DFT results

Zn6MoWN8 [Pm], +1% biaxial strain in the (010) plane by r2SCAN -> hole mass (harmonic mean over directions) 1.401 m_e, energy relative to the unstrained cell 1.932 meV/atom, mean in-plane stress, positive in tension 2.623 GPa
Ta2NbCN2 [Amm2] by rev-vdW-DF2 -> volume 11.6 Å³/atom
TaW3Se8 [Pmm2] by PBE+D3(BJ) -> energy of formation -0.61 eV/atom
YSc2In2N5 [Immm], +2% biaxial strain in the (100) plane by PBE -> hole mass (harmonic mean over directions) 0.443 m_e